Calculated properties

| Formula | Symmetry | Case | Theory | Remark | Result |
|---|---|---|---|---|---|
| MgCoNi2N | P2/m | C substituting for N, substituted fraction x = 1/6 | DFT-r2SCAN | - | N(E) within ~0.4 eV of EF 0.470 states/eV per atom; near-EF spin polarization -22.92 %; total magnetic moment per cell 11.43 μ_B; largest local magnetic moment (spin contribution) 1.540 μ_B |
| KTlAu2Te2(11-20) surface | P-3m1 | 11.6 Å slab | DFT-HSE06 | doubtful: it includes the strain energy of another functional's geometry | specific surface energy 0.2 J m-2 |